Calculated properties

r2SCAN run on Zn4SeS3 (space group P-43m) (remark: signs depend on the cell's orientation) finished: electronic part of the linear electro-optic coefficient r41 = 1.52 pm/V
r2SCAN run on Li8GeO6 (space group P63cm) (remark: signs depend on the cell's orientation) finished: electronic part of the linear electro-optic coefficient r33 = 0.09 pm/V, electronic part of the linear electro-optic coefficient r13 = -0.21 pm/V, electronic part of the linear electro-optic coefficient r51 = -0.21 pm/V
r2SCAN run on MgSiP2 (space group Pna21) (remark: signs depend on the cell's orientation) finished: electronic part of the linear electro-optic coefficient r33 = -2.06 pm/V, electronic part of the linear electro-optic coefficient r42 = 1.38 pm/V, electronic part of the linear electro-optic coefficient r23 = 1.44 pm/V, electronic part of the linear electro-optic coefficient r51 = 1.32 pm/V, electronic part of the linear electro-optic coefficient r13 = 1.32 pm/V
r2SCAN and r2SCAN+rVV10 run on ZnInAlTe3Se (space group P1) (remark: signs depend on the cell's orientation) finished: electronic part of the linear electro-optic coefficient r63 = 3.84 pm/V, electronic part of the linear electro-optic coefficient r41 = 3.96 pm/V, electronic part of the linear electro-optic coefficient r52 = 3.88 pm/V, electronic part of the linear electro-optic coefficient r23 = -0.81 pm/V, electronic part of the linear electro-optic coefficient r42 = -0.98 pm/V, electronic part of the linear electro-optic coefficient r43 = -0.46 pm/V
r2SCAN run on Dy₃CuGeS₇ (space group P6₃) (remark: signs depend on the cell's orientation) finished: electronic part of the linear electro-optic coefficient r33 = 0.25 pm/V, electronic part of the linear electro-optic coefficient r13 = 0.29 pm/V, electronic part of the linear electro-optic coefficient r51 = 0.30 pm/V, electronic part of the linear electro-optic coefficient r41 = 0.00 pm/V
r2SCAN run on Hf2ZrPt4Sb4 (space group I-42m) (remark: signs depend on the cell's orientation) finished: electronic part of the linear electro-optic coefficient r41 = 2.77 pm/V, electronic part of the linear electro-optic coefficient r63 = 2.67 pm/V
r2SCAN run on ordered ZnSe₀.₈S₀.₂ (space group P3m1) (remark: signs depend on the cell's orientation) finished: electronic part of the linear electro-optic coefficient r33 = 2.26 pm/V, electronic part of the linear electro-optic coefficient r13 = -0.87 pm/V, electronic part of the linear electro-optic coefficient r51 = -0.86 pm/V, electronic part of the linear electro-optic coefficient r22 = 0.07 pm/V
r2SCAN run on 2H-SiC (space group P63mc) (remark: signs depend on the cell's orientation) finished: electronic part of the linear electro-optic coefficient r33 = -0.29 pm/V, electronic part of the linear electro-optic coefficient r51 = 0.47 pm/V, electronic part of the linear electro-optic coefficient r13 = 0.50 pm/V
r2SCAN run on YSc(AsO₄)₂ (space group I4̄m2) (remark: signs depend on the cell's orientation) finished: electronic part of the linear electro-optic coefficient r13 = 0.42 pm/V, electronic part of the linear electro-optic coefficient r51 = 0.36 pm/V
r2SCAN run on β-Li₃PO₄ (remark: signs depend on the cell's orientation) finished: electronic part of the linear electro-optic coefficient r33 = 0.16 pm/V, electronic part of the linear electro-optic coefficient r13 = 0.04 pm/V, electronic part of the linear electro-optic coefficient r23 = 0.10 pm/V, electronic part of the linear electro-optic coefficient r51 = 0.04 pm/V, electronic part of the linear electro-optic coefficient r42 = 0.10 pm/V
r2SCAN and r2SCAN+rVV10 run on MgInAlSe₄ (space group I4̄) (remark: signs depend on the cell's orientation) finished: electronic part of the linear electro-optic coefficient r41 = -2.45 pm/V, electronic part of the linear electro-optic coefficient r63 = -2.53 pm/V, electronic part of the linear electro-optic coefficient r51 = -0.21 pm/V, electronic part of the linear electro-optic coefficient r13 = -0.22 pm/V
r2SCAN run on YCuSeS (space group P3m1) (remark: signs depend on the cell's orientation) finished: electronic part of the linear electro-optic coefficient r33 = 3.50 pm/V, electronic part of the linear electro-optic coefficient r22 = 0.19 pm/V, electronic part of the linear electro-optic coefficient r51 = -1.03 pm/V, electronic part of the linear electro-optic coefficient r13 = -0.99 pm/V